Relaxed structures from a DFT study of B on Mg's site next to B on Mg's site in MgO (Fm-3m)

They can include metastable forms, forms that only their symmetry keeps from distorting, and reference structures, such as a clean host or a free molecule. Many lattices were held, and may come from another functional. Learned potentials proposed many of the starting structures, and made any amorphous part.

A supercell with the defect (2 B, 37 Mg and 39 O atoms, charge +2), relaxed in r2SCAN:
78
Lattice="-6.3057 4.2038 -6.3057 4.2038 6.3057 -6.3057 6.3057 -4.2038 -6.3057" pbc="T T T"
O 4.131 6.215 -17.169
Mg 2.09 4.201 -14.718
O 4.192 4.213 -14.718
O 2.116 6.291 -14.707
Mg 6.297 4.211 -14.628
Mg 4.192 6.3 -14.613
O -0.314 2.32 -12.687
Mg 2.154 2.041 -12.62
O 4.205 2.101 -12.611
Mg 6.257 2.161 -12.602
O 2.092 4.199 -12.609
Mg 4.173 4.192 -12.592
O 6.189 4.193 -12.606
Mg 0.108 4.341 -12.6
Mg 2.109 6.326 -12.606
O 4.189 6.311 -12.596
O -0.05 6.356 -12.605
Mg 0.03 8.488 -12.616
O 8.72 1.881 -12.536
Mg 2.111 -0.009 -10.595
Mg -0.092 2.134 -10.569
O 2.024 2.073 -10.56
Mg 6.347 4.222 -10.56
O 4.216 -0.012 -10.504
Mg 6.318 0.001 -10.504
O 8.423 -0.032 -10.509
Mg 4.202 2.131 -10.538
O 6.305 2.101 -10.529
Mg -2.104 4.133 -10.451
O -0.004 4.226 -10.526
Mg 2.094 4.2 -10.5
O 4.171 4.187 -10.514
O -2.083 6.275 -10.542
Mg 0.03 6.319 -10.47
O 2.091 6.346 -10.488
Mg 4.208 6.291 -10.53
O 0.019 8.414 -10.469
O -2.104 2.083 -10.391
Mg 8.315 2.17 -10.449
Mg -2.077 8.291 -10.391
Mg 6.399 -2.172 -8.467
Mg 4.179 0.115 -8.527
Mg 4.207 4.272 -8.466
O 2.083 -0.008 -8.449
O 6.29 0.03 -8.408
Mg -2.105 2.114 -8.386
O 0.012 2.059 -8.429
Mg 2.072 2.086 -8.448
O 4.185 2.13 -8.375
Mg 6.297 2.142 -8.413
Mg -4.244 4.183 -8.357
O -2.068 4.219 -8.403
Mg 0.008 4.206 -8.417
O 2.106 4.179 -8.391
O 6.272 4.204 -8.38
O -4.203 6.304 -8.388
Mg -2.099 6.275 -8.379
O 0.079 6.332 -8.358
Mg 2.194 6.271 -8.349
O 4.276 -2.013 -8.053
B 4.745 -1.498 -6.826
O 4.246 -0.234 -6.402
Mg 2.072 -0.083 -6.301
O 2.152 2.049 -6.312
O -2.086 2.094 -6.32
Mg -0.006 2.08 -6.311
Mg 4.204 2.1 -6.306
Mg 1.995 4.064 -6.317
O -4.085 4.212 -6.311
Mg -2.07 4.214 -6.325
O 0.011 4.206 -6.308
O 4.161 4.437 -6.209
B 3.663 5.701 -5.786
Mg -2.09 2.105 -4.304
O 2.137 -0.003 -4.231
O -0.014 2.115 -4.209
Mg 2.111 2.059 -4.198
O 0.002 0.016 -2.219

A supercell with the defect (2 B, 37 Mg and 39 O atoms, charge +2), relaxed in HSE06:
78
Lattice="-6.3057 4.2038 -6.3057 4.2038 6.3057 -6.3057 6.3057 -4.2038 -6.3057" pbc="T T T"
O 4.13 6.211 -17.173
Mg 2.09 4.201 -14.718
O 4.192 4.214 -14.718
O 2.117 6.29 -14.706
Mg 6.296 4.212 -14.626
Mg 4.192 6.3 -14.611
O -0.316 2.323 -12.689
Mg 2.156 2.04 -12.621
O 4.204 2.101 -12.611
Mg 6.254 2.162 -12.602
O 2.092 4.199 -12.608
Mg 4.173 4.192 -12.591
O 6.185 4.193 -12.606
Mg 0.11 4.342 -12.6
Mg 2.109 6.326 -12.605
O 4.189 6.312 -12.595
O -0.052 6.356 -12.605
Mg 0.031 8.489 -12.615
O 8.723 1.878 -12.534
Mg 2.112 -0.01 -10.596
Mg -0.093 2.135 -10.569
O 2.022 2.072 -10.56
Mg 6.347 4.223 -10.561
O 4.217 -0.012 -10.505
Mg 6.318 0.001 -10.504
O 8.424 -0.033 -10.509
Mg 4.201 2.131 -10.539
O 6.305 2.101 -10.53
O -0.004 4.227 -10.526
Mg 2.094 4.199 -10.5
O 4.17 4.186 -10.514
O -2.082 6.274 -10.543
Mg 0.031 6.319 -10.469
O 2.09 6.347 -10.488
Mg 4.208 6.291 -10.531
O 0.02 8.413 -10.467
O -2.104 2.082 -10.388
Mg 8.314 2.17 -10.447
Mg -2.104 4.132 -10.45
Mg -2.076 8.289 -10.389
Mg 6.4 -2.172 -8.469
Mg 4.178 0.117 -8.528
Mg 4.206 4.273 -8.467
O 2.082 -0.008 -8.45
O 6.29 0.031 -8.408
Mg -2.105 2.114 -8.386
O 0.012 2.058 -8.429
Mg 2.072 2.086 -8.448
O 4.184 2.131 -8.374
Mg 6.297 2.143 -8.413
Mg -4.244 4.183 -8.356
O -2.067 4.219 -8.403
Mg 0.009 4.206 -8.417
O 2.106 4.179 -8.391
O 6.27 4.204 -8.379
O -4.203 6.304 -8.387
Mg -2.099 6.274 -8.378
O 0.081 6.333 -8.357
Mg 2.196 6.27 -8.348
O 4.278 -2.01 -8.05
B 4.749 -1.493 -6.831
O 4.247 -0.24 -6.404
Mg 2.072 -0.084 -6.302
O 2.154 2.049 -6.312
O -2.086 2.093 -6.321
Mg -0.006 2.08 -6.312
Mg 4.204 2.1 -6.306
Mg 1.993 4.063 -6.317
O -4.082 4.212 -6.311
Mg -2.07 4.214 -6.326
O 0.01 4.206 -6.309
O 4.161 4.442 -6.207
B 3.659 5.695 -5.781
Mg -2.09 2.105 -4.306
O 2.138 -0.003 -4.232
O -0.014 2.116 -4.21
Mg 2.111 2.059 -4.198
O 0.002 0.017 -2.223

A supercell with the defect (2 B, 37 Mg and 39 O atoms, charge +2), relaxed in PBEsol:
78
Lattice="-6.3057 4.2038 -6.3057 4.2038 6.3057 -6.3057 6.3057 -4.2038 -6.3057" pbc="T T T"
O 4.139 6.222 -17.172
Mg 2.091 4.2 -14.718
O 4.193 4.214 -14.718
O 2.116 6.289 -14.708
Mg 6.298 4.21 -14.63
Mg 4.193 6.3 -14.619
O -0.314 2.31 -12.682
Mg 2.146 2.042 -12.62
O 4.204 2.101 -12.611
Mg 6.263 2.16 -12.602
O 2.092 4.197 -12.608
Mg 4.175 4.191 -12.592
O 6.196 4.192 -12.606
Mg 0.105 4.338 -12.599
Mg 2.109 6.325 -12.605
O 4.189 6.31 -12.596
O -0.05 6.357 -12.605
Mg 0.03 8.487 -12.615
O 8.722 1.892 -12.541
Mg 2.11 -0.009 -10.593
Mg -0.09 2.132 -10.568
O 2.024 2.075 -10.558
Mg 6.346 4.221 -10.559
O 4.216 -0.013 -10.505
Mg 6.317 0.001 -10.505
O 8.426 -0.027 -10.512
Mg 4.2 2.13 -10.538
O 6.304 2.099 -10.528
Mg 8.318 2.168 -10.453
Mg -2.104 4.133 -10.455
O -0.004 4.226 -10.527
Mg 2.095 4.2 -10.499
O 4.173 4.187 -10.513
O -2.083 6.274 -10.544
Mg 0.029 6.318 -10.469
O 2.092 6.346 -10.486
Mg 4.209 6.291 -10.529
O 0.019 8.413 -10.467
O -2.104 2.083 -10.398
Mg -2.077 8.294 -10.394
Mg 6.396 -2.17 -8.464
Mg 4.179 0.111 -8.523
Mg 4.207 4.272 -8.462
O 2.083 -0.008 -8.45
O 6.288 0.025 -8.405
Mg -2.107 2.114 -8.388
O 0.011 2.06 -8.431
Mg 2.073 2.088 -8.447
O 4.185 2.131 -8.373
Mg 6.298 2.141 -8.414
Mg -4.243 4.184 -8.358
O -2.071 4.218 -8.404
Mg 0.007 4.205 -8.418
O 2.107 4.18 -8.39
O 6.273 4.203 -8.382
O -4.202 6.306 -8.389
Mg -2.097 6.276 -8.379
O 0.079 6.331 -8.359
Mg 2.193 6.273 -8.349
O 4.269 -2.02 -8.052
B 4.736 -1.509 -6.816
O 4.241 -0.238 -6.395
Mg 2.073 -0.082 -6.302
O 2.153 2.048 -6.312
O -2.087 2.095 -6.32
Mg -0.006 2.08 -6.312
Mg 4.204 2.101 -6.306
Mg 1.998 4.067 -6.317
O -4.093 4.213 -6.311
Mg -2.072 4.215 -6.325
O 0.011 4.208 -6.309
O 4.167 4.439 -6.217
B 3.672 5.71 -5.797
Mg -2.09 2.105 -4.298
O 2.135 -0.002 -4.23
O -0.013 2.116 -4.209
Mg 2.11 2.06 -4.197
O 0.003 0.017 -2.212

A supercell with the defect (2 B, 37 Mg and 39 O atoms, charge +2), relaxed in RPBE:
78
Lattice="-6.3057 4.2038 -6.3057 4.2038 6.3057 -6.3057 6.3057 -4.2038 -6.3057" pbc="T T T"
O 4.141 6.226 -17.166
Mg 2.092 4.2 -14.717
O 4.194 4.214 -14.719
O 2.116 6.289 -14.708
Mg 6.3 4.209 -14.631
Mg 4.193 6.3 -14.626
O -0.31 2.296 -12.683
Mg 2.139 2.044 -12.621
O 4.204 2.101 -12.611
Mg 6.27 2.157 -12.602
O 2.092 4.196 -12.608
Mg 4.178 4.19 -12.592
O 6.207 4.19 -12.606
Mg 0.103 4.337 -12.6
Mg 2.109 6.325 -12.604
O 4.19 6.309 -12.597
O -0.05 6.359 -12.604
Mg 0.029 8.487 -12.614
O 8.718 1.905 -12.54
Mg 2.108 -0.008 -10.591
Mg -0.089 2.129 -10.567
O 2.023 2.076 -10.556
Mg 6.345 4.22 -10.557
O 4.214 -0.013 -10.504
Mg 6.317 0.001 -10.506
O 8.426 -0.025 -10.512
Mg 4.198 2.129 -10.537
O 6.303 2.097 -10.527
Mg 8.317 2.167 -10.453
Mg -2.105 4.132 -10.46
O -0.004 4.225 -10.528
Mg 2.096 4.201 -10.498
O 4.175 4.188 -10.512
O -2.083 6.273 -10.545
Mg 0.029 6.317 -10.47
O 2.093 6.346 -10.484
Mg 4.211 6.291 -10.527
O 0.018 8.413 -10.466
O -2.105 2.081 -10.407
Mg -2.077 8.295 -10.396
Mg 6.397 -2.169 -8.464
O 2.084 -0.008 -8.451
Mg 4.179 0.111 -8.521
Mg 4.207 4.273 -8.457
O 6.288 0.023 -8.405
Mg -2.108 2.114 -8.39
O 0.01 2.06 -8.433
Mg 2.074 2.088 -8.447
O 4.185 2.133 -8.372
Mg 6.298 2.141 -8.414
Mg -4.242 4.186 -8.359
O -2.073 4.218 -8.405
Mg 0.006 4.204 -8.419
O 2.107 4.181 -8.389
O 6.274 4.203 -8.383
O -4.201 6.308 -8.39
Mg -2.095 6.277 -8.379
O 0.08 6.33 -8.361
Mg 2.192 6.277 -8.35
O 4.267 -2.025 -8.058
B 4.738 -1.515 -6.817
O 4.243 -0.24 -6.391
Mg 2.074 -0.082 -6.303
O 2.153 2.047 -6.312
O -2.088 2.096 -6.32
Mg -0.006 2.081 -6.313
Mg 4.204 2.101 -6.306
Mg 2 4.069 -6.317
O -4.104 4.215 -6.311
Mg -2.075 4.215 -6.324
O 0.011 4.209 -6.309
O 4.166 4.442 -6.22
B 3.67 5.716 -5.796
Mg -2.09 2.106 -4.291
O 2.135 -0.001 -4.229
O -0.013 2.116 -4.209
Mg 2.11 2.061 -4.197
O 0.004 0.019 -2.204
